First-principles data

compound  symmetry  theory  remark  formation energy from the elements [eV per atom]
YScFe2CGe2  Cm  r²SCAN  -  -0.5
LaPdAuSn2  P4/nmm  PET-MAD-S 1.6 (machine-learned potential)  -  -0.8
tetragonal NiBaGe  P4/nmm  r²SCAN  -  -0.5
monoclinic CdMgTeSe  Cc  MACE-MPA-0 (machine-learned potential)  -  -0.8
Co2NiAl  I-4m2  MACE-MPA-0 (machine-learned potential)  -  -0.3
Zr4TiC4N  Imm2  SCAN+rVV10  doubtful: it includes the strain energy of another functional's geometry  -1.2
AgSn4Se5  I4/m  GGA-PBEsol  -  -0.4
tetragonal ZnIrMg6  I4/mmm  r²SCAN  -  -0.2
tetragonal Hg3ZnV12N2  I4mm  SevenNet-0 (machine-learned potential)  -  -0.2
FeRh2Al3  P4/mmm  DFT-LDA  doubtful: it includes the strain energy of another functional's geometry  -0.9
tetragonal W2V  I4/mmm  r²SCAN  -  -0.1
orthorhombic Ni2Cu2Au5  Imm2  r²SCAN  doubtful: it includes the strain energy of another functional's geometry  0.0
tetragonal Zn5SrBa4  P4/mmm  PET-OMAD-S (machine-learned potential)  -  -0.1
orthorhombic SnSc8Ge3N2  Amm2  PET-MAD-S 1.6 (machine-learned potential)  -  -1.2
orthorhombic Li2FrP  Pmmn  GGA-PBEsol  -  -0.5
monoclinic Li2GeSO2  Cc  r²SCAN  -  -1.6
monoclinic Ru5Nb3Ti2  C2/m  r²SCAN  -  -0.5
hexagonal Co3La3Sb  P63/m  GGA-PBEsol  -  -0.3
tetragonal TlAuS2  P4/mbm  r²SCAN+SOC  -  -0.2
tetragonal Ni2CoSb  P4/mmm  MACE-MPA-0 (machine-learned potential)  -  -0.1
orthorhombic ZrCu3NaSe2S2  Cmm2  WC  doubtful: it includes the strain energy of another functional's geometry  -0.7
triclinic Ga3InB4As6Sb2  P1  r²SCAN+D3(BJ)  doubtful: it includes the strain energy of another functional's geometry  0.0
Sc4InBiN2  P-6m2  r²SCAN  -  -1.3
Zr3S2Te4  R3  r²SCAN  doubtful: it includes the strain energy of another functional's geometry  -1.3